Simulation summary

According to r2SCAN+rVV10, In2Sb2C4N2H16S7 (space group C2/c) has a magnetic moment per atom of 0.00 Bohr magnetons per atom.
According to DFT (r2SCAN), the (100) facet of monoclinic LaO4Ta (space group P21/c) has a surface energy per unit area of 0.85 J/m^2.
According to DFT (r2SCAN), Co7Mn2Tb3 (space group R-3m) has a bulk modulus B of 120 GPa.
According to r2SCAN's bands fitted to HSE06's (with spin-orbit coupling), Rb2S3Si (space group C2/m) has a bandgap of the input band structure (HSE06 with SOC) of 3.92 eV.